Simulation summary

compound  case  method  remark  energy of the segregated solute minus that of the solute on a substitutional site in bulk Mo [eV]
S at the Σ5 (001) twist GB in bcc Mo  most favorable interstitial site, 1 solute per 0.99 nm² of boundary  r2SCAN  this method missed its lab check  -2.68